An H atom (neighbours Zn at 1.65 Å (which has 3 O), Zn at 1.82 Å (3 O); nearest O at 2.68 and 2.74 Å) at an O vacancy holding one H (charge 0; as H on metal; the missing O was bonded to 1 In and 3 Zn; nearest metals Zn at 1.7 Å, Zn at 1.9 Å, Zn at 2.6 Å, In at 2.7 Å and Ga at 3.2 Å) in amorphous InGaZnO4 was studied in LAK on r2SCAN geometries (remark: not checked against measurements; a learned potential made the glass; this form is never the stable one in HSE06), where its isotropic ¹H hyperfine coupling equals 3.4 MHz, its principal ¹H hyperfine value (smallest in size) equals 2.3 MHz, its principal ¹H hyperfine value (middle in size) equals 2.6 MHz and its principal ¹H hyperfine value (largest in size) equals 5.3 MHz.